Task: estimate the DFT-r2SCAN result for FeY2C4 in Ibam, no. 72.
Answer: mean atomic volume 12.9 Å3/atom

Q: What does DFT-r2SCAN give for ReNF in Pnma, no. 62?
A: The mean atomic volume is 12.2 Å3/atom.

Task: estimate the DFT-r2SCAN result for Rh4PbBiSb2 in Pm (no spin).
Answer: mean atomic volume 19.7 Å3/atom

Task: estimate the DFT-PBEsol result for Lu4Bi3 in I-43d.
Answer: mean atomic volume 26.7 Å3/atom

Q: What does DFT-PBE give for Os4TaY in F-43m, no. 216?
A: The mean atomic volume is 17.1 Å3/atom.

Task: estimate the DFT-r2SCAN result for CoHgSe2 in I-42d, no. 122.
Answer: mean atomic volume 24.8 Å3/atom

Task: estimate the DFT-r2SCAN result for Mo2Ta2BP in P-6, no. 174.
Answer: mean atomic volume 13.8 Å3/atom

Q: What does r2SCAN+U give for MoAgF8 in I-4m2, no. 119?
A: The mean atomic volume is 13.6 Å3/atom.